DFT results

Ru2Co [P-3m1]
functional: PBEsol+SOC
magnetic moment: 0.3 μB per atom

Mg₄MnSTe₄ (100) surface [#82], d_slab = 4.9 Å
functional: DFT-PBEsol
magnetic moment: 0.5 μB per atom

SmScO3 [Pnma]
functional: HISS
magnetic moment: 1.0 μB per atom

Mg₂PbMnO₆ [#146]
functional: DFT-PBEsol
magnetic moment: 0.3 μB per atom